When the (110) surface plane of ordered PbS0.5Se0.5 [P4/mmm, no. 123] (d_slab = 12.0 Å) is calculated with MACE-MPA-0 (machine-learned potential), the γ_surf is 0.1 J m⁻².